First-principles data

With PBEsol, we obtain for the band of the Si-O stretch of OH bonded to Si (mixed with the motion of the slab's own bonds; bend of OH bonded to Si; the higher in wavenumber of 2 such; 2 modes per cell) at the reacting site after the step O-H* + SiMe2(NMe2)2 → O-SiMe2(NMe2)* + HNMe2 on OH-terminated α-cristobalite SiO2(101) with 4.9 single Si-OH groups per nm² (supercell cross-section 1.6 nm²) (remark: not checked against measurements; the product may have lower forms) an IR intensity per cell with the field normal to the surface of 42 km/mol.